Calculated properties

According to hybrid DFT (HSE06), In replacing Al in A15 V3Al (with 12.5% indium) has a density of states within about 0.4 eV of the Fermi level of 0.946 states/eV per atom.
At the DFT (LDA) level, the Al3B2P4As (010) surface [Cm, No. 8] (slab thickness = 7.1 Å) shows an electron affinity of 4.61 eV.
At the hybrid DFT (HSE06) level, Sn2GeTe2Se2 [C2/m, No. 12] shows a theoretical band gap of 0.00 eV.
According to r2SCAN+D3(BJ), Si replacing Ga (site 3 of 3) in ordered In0.25Ga0.75Se [P63mc, No. 186] (substituted fraction x = 1/18) has a lattice constant a of 3.819 Å, a lattice constant c of 32.48 Å, a mean distance from the doped site to its 4 nearest neighbours of 2.375 Å and a change in volume per atom of -0.383 %.
According to mBEEF, Tl5In3Te4 (thallium indium telluride) [P3m1, No. 156] (remark: doubtful: it includes the strain energy of another functional's geometry) has an energy of formation of -0.27 eV per atom.
At the DFT (r2SCAN) level, the (100) surface of Au-Cu compound AuCu5 [Cmmm, No. 65] (slab thickness = 11.0 Å) shows a density of states within about 0.2 eV of the Fermi level of 0.290 states/eV per atom.
At the DFT (r2SCAN) level, the (100) surface of Ir3Zn [I4/mmm] (3.8 Å film) shows a work function of 4.98 eV.
According to DFT (r2SCAN), the ordered Mg0.5Cd0.25Zn0.25O (010) surface [Cm, No. 8] (slab thickness = 8.3 Å) has an electron affinity of 3.68 eV.